Crystal  Space group  Functional  Remark  Result
MgO2  Pa-3  r2SCAN  -  mean on site force constant (Mg) 188 N/m; mean on site force constant (O) 249 N/m
Ag6(PF6)F6  R-3  r2SCAN  -  mean on site force constant (Ag) 85 N/m; mean on site force constant (P) 800 N/m; mean on site force constant (F) 136 N/m
Rb2Pd3S4  Fddd  r2SCAN  -  mean on site force constant (Rb) 20 N/m; mean on site force constant (Pd) 187 N/m; mean on site force constant (S) 130 N/m
hexagonal Eu(OH)3  -  r2SCAN  Force constants that were fitted to randomly displaced supercells do give a clearly imaginary mode, which these waves may have missed  mean on site force constant (Eu) 214 N/m; mean on site force constant (O) 358 N/m; mean on site force constant (H) 282 N/m
Ba2AlGeP  P2_1/m  r2SCAN+rVV10  -  mean on site force constant (Ba) 62 N/m; mean on site force constant (Al) 125 N/m; mean on site force constant (Ge) 76 N/m; mean on site force constant (P) 113 N/m
C20H20MnN2O8  P-1  r2SCAN+rVV10  -  mean on site force constant (N) 620 N/m; mean on site force constant (H) 233 N/m; mean on site force constant (Mn) 135 N/m; mean on site force constant (C) 802 N/m; mean on site force constant (O) 453 N/m
Y2ZnMnO6  P2_1/c  r2SCAN+U  -  mean on site force constant (Y) 217 N/m; mean on site force constant (Zn) 153 N/m; mean on site force constant (Mn) 465 N/m; mean on site force constant (O) 191 N/m
Lu2GeO5  P2_1/c  r2SCAN  -  mean on site force constant (Lu) 248 N/m; mean on site force constant (Ge) 583 N/m; mean on site force constant (O) 234 N/m
Au3AsS3  R3c  r2SCAN  -  mean on site force constant (Au) 114 N/m; mean on site force constant (As) 149 N/m; mean on site force constant (S) 171 N/m
K2Cu(SO4)Cl2  Pnma  r2SCAN  -  mean on site force constant (K) 38 N/m; mean on site force constant (Cu) 162 N/m; mean on site force constant (S) 1197 N/m; mean on site force constant (Cl) 65 N/m; mean on site force constant (O) 348 N/m
Na2Mg(SeO4)2·2H2O  P-1  r2SCAN  -  mean on site force constant (Na) 40 N/m; mean on site force constant (Mg) 167 N/m; mean on site force constant (H) 254 N/m; mean on site force constant (Se) 965 N/m; mean on site force constant (O) 327 N/m
Co7Ir  Fm-3m  r2SCAN  -  mean on site force constant (Co) 148 N/m; mean on site force constant (Ir) 257 N/m
CrTaO4  I4_1md  r2SCAN+U  -  mean on site force constant (Cr) 337 N/m; mean on site force constant (Ta) 459 N/m; mean on site force constant (O) 244 N/m
AgAlP2S6  Fdd2  r2SCAN  -  mean on site force constant (Ag) 18 N/m; mean on site force constant (Al) 131 N/m; mean on site force constant (P) 386 N/m; mean on site force constant (S) 158 N/m
BaNi2P4  Immm  r2SCAN  -  mean on site force constant (Ba) 71 N/m; mean on site force constant (Ni) 150 N/m; mean on site force constant (P) 183 N/m
Mn6Si2B  P-62m  r2SCAN  -  mean on site force constant (Mn) 178 N/m; mean on site force constant (Si) 168 N/m; mean on site force constant (B) 138 N/m